β-Si3N4(0001) with 6.0 F and 6.0 NH per nm², surface N atom (bonded to 2 Si, and to F of the adsorbate; 2.8 Å below the adsorbate-free surface's top heavy atom) beside reacted F2 (split into F (on N) and F (on Si)), 0.67 nm⁻² coverage
functional: r²SCAN on r²SCAN+rVV10 geometries
remark: other products may be lower
ground-state Bader charge of N: -1.20 e

amorphous HfO₂ bearing 6.7 OH groups per square nanometer, N atom (in C8H25HfN4; bonded to H, 2 C and Hf; donating an H bond to O) of reacted Hf(NMe2)4 (turned into C8H25HfN4 (with H from the slab, on Hf and O)), 0.84 nm⁻² coverage
functional: r²SCAN on r²SCAN+rVV10 geometries
remark: one small patch, and a learned potential made the glass; other products may be lower
ground-state Bader charge of N: -1.23 e
Bader charge of N with the core hole (hole charge included): -1.21 e
change in adsorbate Bader electron population from the ground state to the core-hole state (overestimates electron transfer): 0.12